First-principles data

| formula | space group | case | functional | remark | E$_{surf}$ [J m⁻²] |
|---|---|---|---|---|---|
| half-Heusler NbCoGe(110) surface | - | 6.0 Å film | SevenNet-0 (machine-learned potential) | - | 1.63 |
| VTa$_{2}$NbC$_{4}$(11$\bar{2}$0) surface | R3m | 4.6 Å film | PET-MAD-S 1.6 (machine-learned potential) | - | 3.72 |
| Sc3Zr | P-6m2 | (11-20) surface, 8.1 Å film | DFT-HSE06 | doubtful: it includes the strain energy of another functional's geometry | 1.37 |
| WMoSiGe$_{3}$(010) surface | Cm | 8.2 Å film | DFT-r2SCAN | - | 2.23 |